r2SCAN+rVV10 gives Fm-3m TmN(100) on P4mm BaTiO3(110) an ideal work of separation of 1.04 J m-2, a minimum distance across the interface d_min of 2.23 Å and an interface dipole Δ of 0.0809 eV. r2SCAN+rVV10 with HSE06 band edges gives Imma MgB7(010) on Fd-3m Ge(110) a valence band step from the substrate to the film of -0.289 eV and a conduction band step from the substrate to the film of 1.19 eV. r2SCAN+rVV10 with HSE06 band edges gives HfSe2 on PtTeSe a conduction band step from the bottom layer to the top layer of -0.222 eV. HSE06 + SOC gives the interface of AlAs1−xSbx (x = 0.25) with AlAs grown on In0.6875Ga0.3125P(110) a conduction band step from the first layer to the second layer of 0.0206 eV, a valence band step from the second layer to the first layer of 0.382 eV, a calculated band gap Eg of the first layer of 1.53 eV and a calculated band gap Eg of the second layer of 1.93 eV. r2SCAN+rVV10 predicts that body-centered cubic Na(100) covered by cubic HfN(100), fit 2 has an ideal work of separation of 0.821 J m-2, a minimum distance across the interface d_min of 2.55 Å and a ΔΦ (film relative to the substrate) of -0.494 eV. r2SCAN+rVV10 with HSE06 band edges predicts that tetragonal Mo2N(100) on top of stannite-type Ag2ZnSnS4(110) (remark: this method failed a lab check: a barrier's change between two metals on one substrate) has a Schottky barrier to the conduction band of 0.0759 eV and a Schottky barrier to the valence band of 1.25 eV. r2SCAN+rVV10 predicts that R32 Ni3S2(10-11) on Pm-3m BaMoO3(100) has an ideal work of separation of 1.54 J m-2, a minimum distance across the interface d_min of 2.13 Å and a ΔΦ (film relative to the substrate) of 1.44 eV. a dielectric-dependent hybrid + SOC predicts that the interface of KxNa1−xTaO3 (x = 0.5) with LaScO3 grown on LaScO3(001) has a valence band step from the second layer to the first layer of 0.0382 eV, a calculated band gap Eg of the first layer of 3.72 eV and a calculated band gap Eg of the second layer of 6.17 eV. r2SCAN+rVV10 predicts that tetragonal CaC4O4 (#141) has a net magnetization of 0.0 μ_B/atom. r2SCAN+rVV10 with HSE06 band edges predicts that hexagonal SrAg5(0001) on top of tetragonal Ba2TiSi2O8(100) (remark: this method failed a lab check: a barrier's change between two metals on one substrate) has a Schottky barrier to the conduction band of 0.964 eV and a Schottky barrier to the valence band of 4.90 eV. r2SCAN+rVV10 predicts that cubic BaZrO3(100) covered by orthorhombic Sr3As4(110) has an ideal work of separation of 0.966 J m-2, a minimum distance across the interface d_min of 2.49 Å and an interface dipole Δ of 0.571 eV. r2SCAN+rVV10 gives P63/mmc PtSn(10-11) on P4/nbm BaAl2Te4(100) (remark: this method failed a lab check: work of separation) an ideal work of separation of 0.926 J m-2. r2SCAN+rVV10 predicts that tetragonal Ba2ZrO4(001) covered by rhombohedral InSe(0001) has an ideal work of separation of 0.301 J m-2, a minimum distance across the interface d_min of 3.21 Å and an interface dipole Δ of 0.683 eV. DFT (r2SCAN) predicts that an amorphous SiO2/HfO2 gate stack with 75% Ho–25% Ge oxide dipole layer (remark: a learned potential made the glass) has a gate threshold voltage shift of -0.332 V, an extra thickness of 2.54 Å and an energy per cation with respect to the bulk crystalline oxide of 0.047 eV. r2SCAN+rVV10 with HSE06 band edges predicts that Fm-3m Al(110) on Fd-3m Y2Ti2O7(110) (remark: this method failed a lab check: a barrier's change between two metals on one substrate) has a Schottky barrier to the conduction band of 0.504 eV and a Schottky barrier to the valence band of 4.00 eV. r2SCAN+rVV10 gives cubic Si(111) covered by tetragonal NbO2(101) an ideal work of separation of 2.31 J m-2, a minimum distance across the interface d_min of 1.69 Å and an interface dipole Δ of -1.14 eV. r2SCAN+rVV10 with HSE06 band edges predicts that face-centered cubic Au(111) on top of wolframite-type InNbO4(110), fit 2 (remark: this method failed a lab check: a barrier's change between two metals on one substrate) has a Schottky barrier to the conduction band of 2.07 eV and a Schottky barrier to the valence band of 2.80 eV. r2SCAN+rVV10 gives Aem2 Bi2TeO5(100) on Fd-3m Ge(100) an ideal work of separation of 0.764 J m-2, a minimum distance across the interface d_min of 1.93 Å and an interface dipole Δ of -1.59 eV. r2SCAN+rVV10 gives cubic perovskite KTaO3(110) covered by hexagonal InGaO3(11-20) an ideal work of separation of 1.34 J m-2, a minimum distance across the interface d_min of 1.90 Å and an interface dipole Δ of -0.913 eV. r2SCAN+rVV10 predicts that TiN(001) on HfO2(001) (tetragonal zirconia structure) has an interfacial separation of 2.19 Å. r2SCAN+rVV10 gives tetragonal CuInS2(110) covered by rhombohedral NaLuS2(10-14) an ideal work of separation of 0.660 J m-2, a minimum distance across the interface d_min of 2.36 Å and an interface dipole Δ of -1.13 eV. r2SCAN+rVV10 predicts that monoclinic Ga2O3(100) covered by hexagonal LaSeF(10-10) has an ideal work of separation of 0.514 J m-2, a minimum distance across the interface d_min of 1.93 Å and an interface dipole Δ of -0.0645 eV. DFT (r2SCAN) gives cubic Fe3Ge (#225) a ΔEf of 0.0 eV per atom. r2SCAN+rVV10 with HSE06 band edges predicts that ZrS2 on MoSeTe (remark: unreliable, as it has next to no gap; this method failed a lab check: barrier for holes) has a valence band step from the top layer to the bottom layer of 1.61 eV. r2SCAN0 predicts that orthorhombic perovskite ScAlO3 has a calculated energy band gap of 7.8 eV. r2SCAN+rVV10 with HSE06 band edges predicts that Pb(001)/baddeleyite-structured ZrO2(−111) has a Schottky barrier to the conduction band of 1.19 eV. DFT (r2SCAN) predicts that the Pt3Ir/amorphous SiO2 interface (remark: a learned potential made the glass) has an EWF of 5.15 eV, a work function of the separated electrode of 5.37 eV and an unrelaxed work of separation of 0.464 J m-2. a dielectric-dependent hybrid + SOC gives SrHfO3/KNb0.5Sb0.5O3 on KNbO3(001) a valence band step from the second layer to the first layer of 0.0365 eV, a calculated band gap Eg of the first layer of 6.32 eV and a calculated band gap Eg of the second layer of 4.42 eV. a dielectric-dependent hybrid + SOC predicts that the interface of β-AlGaO3 with β-AlxIn1−xGaO3 (x = 0.75) grown on β-AlGaO3(−201) (remark: this method failed a lab check: barrier for holes) has a valence band step from the second layer to the first layer of -0.315 eV. r2SCAN+rVV10 gives In(101)/TaC(001) an ideal work of separation of 1.20 J m-2, a work of adhesion (lesser of the work of separation and twice the metal surface energy) of 1.03 J m-2, an equilibrium wetting angle θeq of 0 deg and an interfacial separation of 2.73 Å. r2SCAN+rVV10 gives cubic InP(110) covered by rhombohedral Sr2NI(10-14) an ideal work of separation of 0.686 J m-2, a minimum distance across the interface d_min of 2.28 Å and an interface dipole Δ of -1.63 eV. r2SCAN+rVV10 gives cubic Rb2O(111) covered by 3C-Ag(111) (remark: this method failed a lab check: work of separation) an ideal work of separation of 0.504 J m-2.